First-principles data

Crystal, Space group, Case, Theory, Remark, CQ(⁶⁹Ga) [MHz], Spin-up minus spin-down electron count in the atom's Voronoi cell [electrons]
wurtzite GaN, P63mc, "P on N's site next to interstitial Be, charge +1, spin 1/2, about Cs symmetry, nucleus: Ga with 4 N at 1.94 to 2.09 Å and 1 Be at 2.40 Å, 2.4 Å from the atom with the most spin, mean of 2 alike", PBEsol on HSE06 geometries, this charge is never the stable one, 29.0, 0.040